DFT results

Task: estimate the PBE0-D3(BJ)//ωB97X-D3(BJ) result for the gas-phase dissociation ZnEt(NMe2) → ZnEt + NMe2 (remark: not checked against measurements).
Answer: D_0 2.74 eV

Q: What does DFT-r2SCAN give for B on Ga's site next to interstitial H in wurtzite GaN (P63mc) (charge +1, Cs symmetry, local vibrational mode: the 6th highest of 13, a bend or wag of H across its bond to N) (remark: may lie within the host's longitudinal optical band)?
A: The wave number within the harmonic approximation is 780 cm-1, the mode wavenumber in the harmonic approximation (defect B as B-10 rather than B-11) is 782 cm-1 and the harmonic wavenumber after ¹⁴N → ¹⁵N isotope substitution at an N site 1.01 Å from the defect H atom is 774 cm-1.

Q: What does HSE06 ΔSCF on r2SCAN geometries give for Au substituting for In in cubic In₂O₃ (charge 0, on the In site with 6 O at 2.13 to 2.23 Å, atom: O with 3 In at 2.05 to 2.11 Å and 1 Au at 2.63 Å, 2.6 Å from the defect) (remark: such values missed their lab check)?
A: The O 1s core-level shift relative to the perfect crystal is -0.70 eV.

Task: estimate the DFT-r2SCAN result for interstitial H next to interstitial O in HfZrO4 (Pc) (polar orthorhombic phase, Hf and Zr in alternate (001) planes, charge -3).
Answer: net atomic charge from Bader analysis for one Hf atom 2.6 Å from the center of the defect 2.62 e, net atomic charge from Bader analysis for one O atom 2.7 Å from the center of the defect -1.33 e, net atomic charge from Bader analysis for one O atom 2.8 Å from the center of the defect -1.32 e, net atomic charge from Bader analysis for one Hf atom 2.8 Å from the center of the defect 2.60 e, net atomic charge from Bader analysis for one O atom 2.9 Å from the center of the defect -1.32 e and net atomic charge from Bader analysis for one O atom 3.2 Å from the center of the defect -1.31 e

Q: What does r2SCAN-D4//ωB97X-D3(BJ) give for HfCl⁻ formation through loss of neutral NH₂ in DEA to gaseous HfCl(NH₂) (remark: not checked against measurements; the spin-orbit correction may lower a closed shell slightly too much)?
A: The thermochemical onset at 0 K is 3.95 eV.

Task: estimate the transition-state theory on rev-vdW-DF2//r2SCAN+rVV10 result for the reaction [C4H9O3P]H* + Hf(MeCp)2Me(OMe) → [C4H9O3P]Hf(MeCp)2(OMe)* + CH4 (Hf(MeCp)2Me(OMe) = methoxo(methyl)bis(methylcyclopentadienyl)hafnium) at a full inhibitor layer of butylphosphonic acid (bound by BuPO3H2 + OH* → PC4H10O3* + H2O; 3.4 per nm²), less one molecule per cell, on amorphous SiO₂ surface bearing 4.1 OH groups per nm² (1.45 nm² surface unit cell, gas-phase pressure of 10 Pa) (remark: not checked against measurements; from a constrained structure, not a true saddle; one patch of a glass that a learned potential made; the slab has a lower form; the true top may be higher; with estimated vibrations).
Answer: log10 of the net rate per site in s⁻¹ at 150 °C, ignoring competing reactions -3.4, log10 of the net rate per site in s⁻¹ at 250 °C, ignoring competing reactions -3.4 and log10 of the net rate per site in s⁻¹ at 350 °C, ignoring competing reactions -3.5

Q: What does DFT (LDA) give for Sr₂TiO₄ (Ruddlesden-Popper) ((001) film clamped to the lattice of SrMoO3, space group Fmm2, the ideal Ruddlesden-Popper cell's axes a ≤ b) (remark: the same calculation in PBEsol on the r2SCAN+rVV10 structure missed its lab check; its symmetry isn't settled)?
A: The electronic contribution to the permittivity along a is 5.06, the high-frequency relative permittivity ε_∞ in the b direction is 5.06 and the high-frequency dielectric constant along c is 4.87.

Q: What does PBEsol on HSE06 geometries give for substitutional Mg in Si (charge -1, spin 1/2, about C3v symmetry, nucleus: Si with 3 Si at 2.32 to 2.34 Å and 1 Mg at 2.51 Å, 4.17 Å from the atom with the most spin, mean of 3 alike) (remark: rough, as it's sensitive to the k-mesh; the isotropic part lacks core polarization)?
A: The ²⁹Si isotropic hyperfine coupling constant is -7.39 MHz and the anisotropic part b of the silicon-29 hyperfine interaction (where A∥ = a + 2b) is -3.76 MHz.

Q: What does r2SCAN with HSE06 band edges give for W on Zr's site in monoclinic ZrO2 (P21/c) (remark: spin-orbit coupling matters here, and is left out; less sure for a partly filled d or f shell; a charge may not be stable; the host's gap may be too narrow)?
A: The acceptor level (0/−) above E_v is 4.92 eV, the acceptor level (0/−) below E_c is 0.29 eV, the double acceptor level (−/2−) above E_v is 5.15 eV and the double acceptor level (−/2−) below E_c is 0.05 eV.

Task: estimate the DFT-HSE06 result for B substituting for C adjacent to O at an interstitial site in 4H-SiC (#186) (4H polytype, charge +2, spin 1/2, on the quasi-cubic site of C, about Cs symmetry, nucleus: Si with 3 C at 1.84 to 1.86 Å and 1 B at 1.96 Å, 1.96 Å from the atom with the most spin, mean of 2 alike).
Answer: net spin within the atom's Voronoi cell 0.092 electrons, integrated s spin density inside the atomic PAW sphere 0.003 electrons, net p-electron spin within the atom's projector augmented-wave sphere 0.057 electrons and d-orbital spin population in the atom's PAW sphere 0.015 electrons

Task: estimate the transition-state theory on rev-vdW-DF2//r2SCAN+rVV10 result for dimethylbis(methylcyclopentadienyl)hafnium adsorbed on a full inhibitor layer of butanethiol (bound by BuSH + OH* → C4H9S* + H2O; 3.3 per nm²), less one molecule per cell, on amorphous HfO₂ surface bearing 6.7 OH groups per nm² (1.19 nm² surface unit cell, gas-phase pressure of 10 Pa) (remark: not checked against measurements; one patch of a glass that a learned potential made; with estimated vibrations).
Answer: lg θ_eq for molecular adsorption at 250 °C, with no reactions considered -7.4

Task: estimate the PBEsol on r2SCAN geometries result for substitutional W in Ti (#194) (remark: not checked against measurements).
Answer: dissolution energy of W, referenced to bulk W 0.74 eV